Computed values

Within PBEsol, monoclinic Co₈GeSi₃ (space group Pm) is found to have an E_f of -0.45 eV per atom.

Within PBE, ScTaO4 (space group Cmmm) (remark: doubtful) is found to have a CBM effective mass of 0.88 m_e.

orthorhombic VFeBa₂O₆ (space group Pmm2) (biaxially strained by -3% in the (100) plane) was studied in PBE, where its net magnetic moment μ equals 0.37 μ_B/atom.

orthorhombic Ni₂Ge (dinickel germanide) (space group Pnma) was studied in PBEsol (remark: doubtful: it includes the strain energy of another functional's geometry), where its E_f equals -0.36 eV per atom. Experimentally, it has a formation enthalpy of -111 kJ/mol.